First-principles data

1. (001)-oriented WRh3 surface in No. 59, 14.2 Å thick layer: DFT (PBEsol) surface energy γ 2.80 J m-2
2. yttrium platinum borocarbide in No. 139: DFT (PBEsol) electronic DOS in a window of about ±0.4 eV centered on the Fermi energy 0.323 states/eV per atom, isotropic shear modulus μ (Hill approximation) 88.59 GPa, VRH Young's modulus 234.6 GPa, c11 328.0 GPa, c12 191.5 GPa, c13 144.1 GPa
3. (100)-oriented CsTl2NbTe4 surface in No. 121, 12.3 Å thick layer: hybrid DFT (HSE06) calculated band-gap energy 1.77 eV
4. ZrS2I2 in No. 12: rVV10 V/N 31.6 Å³ per atom
5. BaSrMgS2I2 in No. 107: DFT (LDA) V/N 28.6 Å³ per atom
6. Ca2Ag3Ga4Al in P-4m2, neutral Ca vacancy, 30-atom cell: DFT (r2SCAN) mean radial displacement of the defect's first coordination shell (positive outward) -0.003 Å, maximum host-atom displacement 0.108 Å
7. cubic rubidium hexafluorotitanate: hybrid DFT (HSE06) calculated largest energy gap near the Fermi level 7.324 eV, calculated highest occupied to lowest unoccupied eigenvalue gap 7.324 eV
8. Mg3YPd4 in No. 123, yttrium-site scandium, 1 of 4 replaced: DFT (r2SCAN) ΔE_sub -0.20 eV
9. TiWRu3Co3 in P-4m2, Mg substituting for Ti, 1 in 4: r2SCAN+rVV10+SOC electronic DOS in a window of about ±0.4 eV centered on the Fermi energy 1.071 states/eV per atom
10. ScPdGa4 in No. 11, neutral palladium-on-gallium antisite (6-fold site), 24-atom cell, μ_i = μ_i(pure element): PET-MAD-S 1.6 (machine-learned potential) formation enthalpy -1.08 eV
11. (110)-oriented Ta2MnFe surface in No. 123, 4.3 Å thick layer: DFT (r2SCAN) nearest-neighbor distance averaged over all atoms 2.506 Å, geometric slab thickness excluding atomic radii 2.267 Å, smallest interatomic separation 2.491 Å
12. Mg5Sc4 in No. 139, magnesium-site indium (next to 8 Mg and 4 Sc), In doping level: 20%: WC+SOC electronic DOS in a window of about ±0.4 eV centered on the Fermi energy 0.942 states/eV per atom